formula; space group; case; functional; remark; result
MgMnC₂O₆; #148; biaxially strained by -0.5% in the (101̄0) plane; DFT (r2SCAN); -; volume 9.7 Å³ per atom
KZn₄P₂As; #123; -; MVS; doubtful; mean electron effective mass 0.40 electron masses
K₂CaGe₂S₄; #12; -; DFT (r2SCAN); doubtful; static dielectric constant 27.3
La₂Rh₄NiPdB₂; #139; uniaxially strained by +3% along [001]; DFT-PBEsol; -; lowest optical phonon at the zone centre (negative if imaginary) 40.08 cm⁻¹
stannite Ag2CdGeSe4; I-42m; -; MACE-MPA-0 (machine-learned potential); -; "shear modulus (Hill average) 12.14 GPa; Young's modulus (Hill average) 33.26 GPa; elastic constant C11 51.71 GPa; elastic constant C12 37.82 GPa; elastic constant C13 37.25 GPa; elastic constant C33 54.44 GPa"
PbZrF6; Fm-3m; -; GW (G₀W₀@r2SCAN); -; theoretical smallest direct gap 9.304 eV
CaSc₂Pd₃; #123; lattice parameters set to CaSc₂Ni₃ values; hybrid DFT (HSE06); -; theoretical band gap 0.00 eV
Sc₂ZrPt₃; #71; -; DFT-PBEsol; -; volume 18.4 Å³ per atom